{"formula": "TiVWFe7Co2", "sg": "Cm", "xc": "PBEsol", "mean separation ⟨d⟩ between cobalt and its 12 closest neighbors [angstrom]": 2.496, "mean separation ⟨d⟩ between iron and its 12 closest neighbors [angstrom]": 2.500}
{"formula": "Co₃RhNi₄Cu₆", "sg": "Pm", "xc": "PBEsol", "mean separation ⟨d⟩ between cobalt and its 12 closest neighbors [angstrom]": 2.493, "mean separation ⟨d⟩ between rhodium and its 12 closest neighbors [angstrom]": 2.523}
{"formula": "MnCoPd₂Ni₆", "sg": "C2", "xc": "PBEsol", "mean separation ⟨d⟩ between cobalt and its 12 closest neighbors [angstrom]": 2.552, "mean separation ⟨d⟩ between manganese and its 12 closest neighbors [angstrom]": 2.557}
{"formula": "FeCoPt₄Ni₆", "sg": "Immm", "xc": "r2SCAN", "mean separation ⟨d⟩ between cobalt and its 12 closest neighbors [angstrom]": 2.573}
{"formula": "RuRhCo₃", "sg": "Cm", "xc": "r2SCAN", "mean separation ⟨d⟩ between cobalt and its 12 closest neighbors [angstrom]": 2.594}
{"formula": "RuCo₃Ni₂Cu₂", "sg": "P-1", "xc": "r2SCAN", "mean separation ⟨d⟩ between cobalt and its 12 closest neighbors [angstrom]": 2.536}
{"formula": "FeCoPd₄Ni₁₀", "sg": "C2/m", "xc": "r2SCAN", "mean separation ⟨d⟩ between cobalt and its 12 closest neighbors [angstrom]": 2.470, "mean separation ⟨d⟩ between iron and its 12 closest neighbors [angstrom]": 2.477}
{"formula": "Pt₅PdCo₂Ni₄", "sg": "Imm2", "xc": "r2SCAN", "remark": "doubtful: the run may have ended in a false, metastable or unconverged electronic or spin state", "mean separation ⟨d⟩ between cobalt and its 12 closest neighbors [angstrom]": 2.651}
{"formula": "Ru₄Co₃Au₂", "sg": "Fmm2", "xc": "PBEsol", "remark": "not the ground state", "mean separation ⟨d⟩ between cobalt and its 12 closest neighbors [angstrom]": 2.648}
{"formula": "CoNi₄Cu₂", "sg": "C2/m", "xc": "PBEsol", "mean separation ⟨d⟩ between cobalt and its 12 closest neighbors [angstrom]": 2.458, "mean separation ⟨d⟩ between nickel and its 12 closest neighbors [angstrom]": 2.465}
{"formula": "Co₃NiCu₆", "sg": "C2", "xc": "r2SCAN", "mean separation ⟨d⟩ between cobalt and its 12 closest neighbors [angstrom]": 2.500, "mean separation ⟨d⟩ between nickel and its 12 closest neighbors [angstrom]": 2.497}
{"formula": "Co₂Rh₃PtNi₂", "sg": "Cm", "xc": "r2SCAN", "mean separation ⟨d⟩ between cobalt and its 12 closest neighbors [angstrom]": 2.620, "mean separation ⟨d⟩ between rhodium and its 12 closest neighbors [angstrom]": 2.623}
{"formula": "Ni₂Co₃Ru₅", "sg": "Amm2", "xc": "PBEsol", "mean separation ⟨d⟩ between cobalt and its 12 closest neighbors [angstrom]": 2.556}
{"formula": "PtZnCo7", "sg": "Imm2", "xc": "PBEsol", "mean separation ⟨d⟩ between cobalt and its 12 closest neighbors [angstrom]": 2.506}
{"formula": "V8Co3Pd9", "sg": "Cm", "xc": "PBEsol", "remark": "doubtful", "mean separation ⟨d⟩ between cobalt and its 12 closest neighbors [angstrom]": 2.604, "mean separation ⟨d⟩ between palladium and its 12 closest neighbors [angstrom]": 2.668}
{"formula": "CoPt₄Cu₇", "sg": "P2/m", "xc": "r2SCAN", "mean separation ⟨d⟩ between cobalt and its 12 closest neighbors [angstrom]": 2.645, "mean separation ⟨d⟩ between platinum and its 12 closest neighbors [angstrom]": 2.655}
{"formula": "RuCo₆Rh₂", "sg": "Immm", "xc": "PBEsol", "mean separation ⟨d⟩ between cobalt and its 12 closest neighbors [angstrom]": 2.506}
{"formula": "Co₃RuAg₆Cu₆", "sg": "Pm", "xc": "PBEsol", "mean separation ⟨d⟩ between cobalt and its 12 closest neighbors [angstrom]": 2.644, "mean separation ⟨d⟩ between ruthenium and its 12 closest neighbors [angstrom]": 2.674}
{"formula": "Cu₅Co₂PtNi₆", "sg": "Cm", "xc": "PBEsol", "mean separation ⟨d⟩ between cobalt and its 12 closest neighbors [angstrom]": 2.497, "mean separation ⟨d⟩ between platinum and its 12 closest neighbors [angstrom]": 2.560}
{"formula": "Co₅RuGe₂Si", "sg": "Amm2", "xc": "r2SCAN", "mean separation ⟨d⟩ between cobalt and its 12 closest neighbors [angstrom]": 2.596}
{"formula": "Rh₈CoNi", "sg": "P2/m", "xc": "PBEsol", "mean separation ⟨d⟩ between cobalt and its 12 closest neighbors [angstrom]": 2.602, "mean separation ⟨d⟩ between nickel and its 12 closest neighbors [angstrom]": 2.603}
{"formula": "FeCoPd4Ni5", "sg": "Cm", "xc": "r2SCAN", "mean separation ⟨d⟩ between cobalt and its 12 closest neighbors [angstrom]": 2.554, "mean separation ⟨d⟩ between iron and its 12 closest neighbors [angstrom]": 2.557}